DFT results

monoclinic PbZnS₄C₄N₄ (space group C2)
functional: DFT (r2SCAN)
heat of formation: 0.1 eV/atom

rhombohedral W₂SnSr₄O₁₂ (space group R-3)
functional: DD-r²SCANH with spin-orbit coupling
calculated energy band gap: 5.7 eV

hexagonal NiSrSb (space group P-6m2)
functional: linear response in r²SCAN
EPC constant λ calculated with r2SCAN: 0.30

cubic OsMgYH₆ (space group F-43m)
functional: DFT (r2SCAN)
heat of formation: -0.4 eV/atom

Tl2Te3 (space group Pbam)
functional: DFT (r2SCAN)
density: 7.22 g/cm3
cohesive energy per atom: 2.39 eV/atom
experiment: Tl2Te3 (monoclinic, Cc): density 7.988 g/cm³ (X-ray density, X-ray diffraction)

hexagonal Sc₄TbS₅ (space group P6₃/mmc)
functional: isotropic Eliashberg theory in r²SCAN
isotropic Eliashberg T_c: 0.4 K

monoclinic palladium(II) sulfate (PdSO₄) (space group C2/c)
functional: hybrid DFT (HSE06)
calculated smallest valence-to-conduction band separation at the same k-point: 3.16 eV

tetragonal Pd₂SrSi₂ (space group I4/mmm)
functional: DFT-PBEsol
density: 6.55 g/cm3
density of states at the Fermi energy: 0.57 per eV per atom